Calculated properties

ωB97M-V/SMD//B3LYP-D4 predicts that the aqueous cleavage of the Si-Si bond of SiH(OH)-Si on an edge of a ten-atom cage cut from silicon and capped with H, as on a (100) face (a cluster model of silicon) by acid hydrolysis with H3O⁺ (direct reaction in 1 M etchant without forming an adduct, 3 extra explicit solvent waters) (remark: this method missed its lab check; the change with temperature is unreliable; probably too high, as the hydronium must stay beside the bond) has a Gibbs free energy barrier at 80 °C (largest rise from the reactants or any preceding minimum) of 144.9 kJ/mol, a log10 of the pseudo-first-order Eyring rate constant per bond in s⁻¹ at 80 °C and 1 mol/L etchant of -8.6, a Gibbs free energy barrier at 160 °C (largest rise from the reactants or any preceding minimum) of 163.1 kJ/mol and a log10 of the pseudo-first-order Eyring rate constant per bond in s⁻¹ at 160 °C and 1 mol/L etchant of -6.7. rev-vdW-DF2 + harmonic transition-state theory gives penetration of atomic nitrogen into the silicon-terminated (021) surface of ZrSi2 (axes c < a < b, the most weakly bound atom of an adsorbed layer of 9.8 N atoms/nm² (6 per cell), with the others left on the surface, from its most stable site up to 2.58 Å deep to that 2.58 to 5.16 Å deep) (remark: not checked against measurements; the layer reconstructs the surface, and other reconstructions may be lower; metastable, as a structure with one of the layer's atoms under the surface lies lower) a rate constant at 200 °C expressed as log₁₀(k/s⁻¹) of -10.5, a rate constant at 300 °C expressed as log₁₀(k/s⁻¹) of -6.4 and a rate constant at 400 °C expressed as log₁₀(k/s⁻¹) of -3.5. LAK on r2SCAN geometries predicts that an O atom (bonded to 1 In, 1 Ga and 1 Zn; 2.69 Å from the defect) at an O vacancy with one H 2.2 Å away (charge -1; as H on metal; the missing O was bonded to 1 Ga and 2 Zn; the metals nearest to the vacant site are In at 1.6 Å, In at 1.8 Å, Ga at 2.5 Å, Zn at 2.6 Å and Zn at 3.2 Å) in amorphous oxide with a metal composition of In:Ga:Zn = 2:1:3 (remark: such values missed their lab check; a learned potential made the glass; the structure isn't a minimum in HSE06; metals trap two of the electrons, and in HSE06 such forms are almost never as stable as charge +1; includes a lasting rearrangement of the glass) has a nuclear quadrupole coupling constant C_Q of ¹⁷O of 3.39 MHz. r²SCAN gives a complex of an oxygen vacancy and an yttrium-for-hafnium substitution (V(O)–Y(Hf)) in zircon-type hafnium orthosilicate (charge state +1) (remark: such values missed their lab check, which had only other elements; the frozen core may make Hf's shifts 10 to 20% too large) a Hf 4f initial-state CLS (binding-energy scale, perfect-crystal reference) of one atom at a distance of 3.0 Å from the defect centre of 0.48 eV and a Hf 4f initial-state CLS (binding-energy scale, perfect-crystal reference) of one atom at a distance of 4.8 Å from the defect centre of 0.45 eV. HSE06 predicts that interstitial F in a stack of amorphous HfO2 between Ru(0001) electrodes (7.4 Å from the electrode's outer plane at interface 1, in the amorphous HfO2, 10.5×10¹³ per cm²) (remark: one site in one model; includes another atom's leaving its site; includes a wider rearrangement of the stack; run without spin; only one void was searched; not checked against measurements) has a defect formation energy at the electrode Fermi level, referenced to F2 molecules of -4.73 eV. rev-vdW-DF2 gives SiH3CH3(a) → SiH2CH3(a) + H(a) on Si-terminated t-MoSi2(112) predosed to a coverage of 6.5 Br atoms/nm² (1.24 nm² of surface per periodic cell) (remark: this method missed its lab check on clean surfaces' barriers; the surface itself rearranges; the layer rearranges into a higher form than its reference, and a lower one may exist; the layer has a lower arrangement that the search missed) a reverse Ea relative to isolated adsorbed products of 1.21 eV. HSE06 predicts that a vacancy of W in 2H-WSe2 (space group P63/mmc) (net spin 2 μB at charge 0 and 3 μB at charge -1, in a metastable form at charge 0) (remark: the spin is unsure; such values missed their lab check) has an E(q = 0, Req of q = -1) − E(q = 0, Req of q = 0) of 0.10 eV, a Huang–Rhys factor in charge state 0, starting from the geometry of charge state -1 of 11, an effective harmonic phonon energy of the q = 0 potential energy curve in the 0/-1 configuration coordinate diagram of 9 meV, an E(q = -1, Req of q = 0) − E(q = -1, Req of q = -1) of 0.10 eV, a Huang–Rhys factor in charge state -1, starting from the geometry of charge state 0 of 11 and an effective harmonic phonon energy of the q = -1 potential energy curve in the 0/-1 configuration coordinate diagram of 9 meV. RPBE on r2SCAN geometries predicts that Li(i) migration in niobium metal (space group No. 229) (remark: not checked against measurements; too small to resolve in some methods; activation energies built on it missed their lab check) has an Em (3D) of 0.01 eV.